1. gas-phase reaction Sn(EtCp)2 → Sn(EtCp) + EtCp: a collision-limit estimate on r2SCAN-D4//PBE0-D3(BJ) (remark: not checked against measurements) log10(k∞,max/s⁻¹) at 200 °C -6.5, log10(k∞,max/s⁻¹) at 300 °C -1.7, log10(k∞,max/s⁻¹) at 400 °C 1.6
2. As substituting for one Cu atom at a depth of 2.1 Å in Cu(111): RPBE on rescaled rev-vdW-DF2 geometries (remark: the same calculation in rev-vdW-DF2 missed its lab check on pure metals) ΔE_sub (As from AsH3(g) − 3/2 H2(g), Cu to Cu(s)) -0.09 eV, E_segr from a like site at 4.1 Å depth to this site (negative if exothermic) 0.02 eV
3. LaPtAl (space group Pnma), r2SCAN structure, axes b < a < c: DFT-HSE06 ρ₀λ product along a (constant mean free path approximation) 28.8 ×10⁻¹⁶ Ω m², b-axis ρ₀λ figure of merit in the constant-mean-free-path approximation 28.3 ×10⁻¹⁶ Ω m², ρ₀λ product along c (constant mean free path approximation) 44.7 ×10⁻¹⁶ Ω m², ρ·λ (constant-MFP model, with ρ taken as 3/Tr σ) 32.5 ×10⁻¹⁶ Ω m²
4. the reaction Rh(MeCp)(chd)(g) + 1/2 chd(g) → Rh(s) + 5/2 C6H6(g) + 2 H2(g), chd: 1,3-cyclohexadiene: RPBE//rev-vdW-DF2 (remark: this method missed its lab check, putting depositions too far uphill) reaction energy (electronic) -0.72 eV, ΔG at 200 °C with each gas at 1 bar -2.96 eV, ΔG at 300 °C with each gas at 1 bar -3.34 eV, ΔG at 400 °C with each gas at 1 bar -3.72 eV